1. low-density a-InGaZnO4 (ρ = 5.53 g/cm³), Ga atom (bonded to 4 O; 2.44 Å from the defect) at interstitial H (charge -1; as a hydroxyl; nearest metals Zn at 2.4 Å, Ga at 2.4 Å, Ga at 2.5 Å, Ga at 2.6 Å and In at 2.7 Å): DFT-r2SCAN (remark: such values missed their lab check; a learned potential made the glass; metals trap two of the electrons, and in HSE06 such forms are almost never as stable as charge +1; includes a lasting rearrangement of the glass) quadrupole coupling C_Q of ⁷¹Ga 13.9 MHz, field-gradient asymmetry η 0.89